DFT results

[HSE12] In2PAs in Cm, (010) surface, 8.5 Å film: calculated E_g^dir = 1.936 eV
[r2SCAN+SOC] B₄NP₂As in Cm, Si substitutional on B (Si_{B}) (next to 3 As and 1 P), 1 out of 16: mean density of states in a window of roughly ±0.4 eV centred on E_F = 0.119 states/eV per atom
[DD-r2SCANH] TiZr₂GeO₈ in C222, neutral Zr vacancy (V_{Zr}), supercell of 48 atoms (remark: doubtful): calculated max. energy gap near E_F = 2.269 eV
[MACE-MPA-0+D3(BJ) (machine-learned potential)] In₂PN in Pmc2₁: mixing enthalpy with respect to P63mc InN and P63mc InP = 63.37 meV atom⁻¹
[r2SCAN] Sc₈C₂N₃(110) slab in C2/m, 5.5 Å thick film: surface energy per unit area = 1.68 J/m2
[r2SCAN] Ba-Pt-In compound BaPt₂In in P6₃/mmc, Sr substitutional on Ba (Sr_{Ba}), 1 out of 8: lattice parameter a = 4.651 angstrom, lattice parameter c = 11.02 angstrom, mean distance between the dopant and its 14 nearest neighbours = 3.592 angstrom, relative change in volume per atom = -0.850 %
[MACE-MPA-0 (machine-learned potential)] Nb-W-Mo compound NbW₂Mo in F4̄3m: bulk modulus B_0 = 327 GPa
[MS2] SrBaPo₂ in P4/mmm: calculated band-gap energy = 1.53 eV
[LDA] strontium rhodium antimonide (Sr₂Rh₅Sb₄) in Fmmm, Sn substitutional on Sb (Sn_{Sb}), 1 out of 12 (remark: doubtful: it includes the strain energy of another functional's geometry): substitution energy E_sub = -0.12 eV
[HISS] Ti2O3 in Immm (remark: doubtful: it relaxed to a cell whose proportions differ from the given one's by over 8%): mean density of states in a window of roughly ±0.4 eV centred on E_F = 0.003 states/eV per atom
[r2SCAN+D3(BJ)] calcium yttrium oxide (CaY₂O₂) in I4/mmm, (100) facet, 7.8 Å thick film: surface energy per unit area = 0.91 J/m2
[HSE06] strontium manganese antimonide (SrMnSb₂) in P4/nmm, (101) facet, 8.1 Å thick film (remark: not the ground state): calculated band-gap energy = 0.00 eV